[r2SCAN+D3(BJ)] monoclinic MgHg2Cl6 (space group C2/m): lattice constant a = 16.16 Å, lattice constant b = 3.786 Å, lattice constant c = 7.347 Å, density = 4.776 g/cm³, mean distance to the nearest neighbour = 2.581 Å, β of the conventional cell = 99.16 °
[GGA-PBEsol] orthorhombic Y2Se2Te (space group Immm): calculated band gap = 1.26 eV
[r2SCAN+SOC] trigonal Ga6NP2As3 (space group P3m1): volume = 19.9 Å³ per atom
[r²SCAN] AuCrS2 (space group R-3m): magnetic moment = 0.00 μB per atom